Computed values

* TiMoC, film, in (110) orientation,, about 8 Å thick, with V for the outermost Ti: DFT-r2SCAN calculated energy band gap 0.00 eV
* Ni2MnFe (P4/mmm): DFT-PBEsol calculated energy band gap 0.00 eV
* monoclinic Ca$_{2}$MnBr$_{6}$ (C2/m): DFT-HSE06 calculated energy band gap 4.60 eV
* rhombohedral InAu$_{2}$Sb(11$\bar{2}$0) slab (R$\bar{3}$m), 6.3 Å film: HISS calculated energy band gap 0.00 eV
* monoclinic Pd$_{2}$SeS$_{3}$ (Pc), isolated sheet, 3 layers: DFT-HSE06 calculated energy band gap 1.08 eV
* orthorhombic Sn$_{2}$Se$_{3}$(001) slab (Pnma), 7.1 Å film: DFT-HSE06 calculated energy band gap 1.39 eV
* SiC2N4 (Pn-3m): DFT-r2SCAN calculated energy band gap 4.81 eV
* InAl2P2Sb (Imm2), (100) surface, 12.3 Å film: DFT-HSE06 calculated energy band gap 1.27 eV
* orthorhombic LaAu$_{2}$ (Imma): DFT-r2SCAN calculated energy band gap 0.00 eV
* monoclinic Hf$_{3}$Ti$_{2}$S$_{4}$Se$_{6}$ (Cm), isolated sheet, 2 layers: vdW-DF calculated energy band gap 0.22 eV
* InAl4P4As (R3m): HISS calculated energy band gap 2.19 eV
* tetragonal YGa$_{6}$(101) slab (P4/nbm), 11.6 Å film: HISS calculated energy band gap 0.00 eV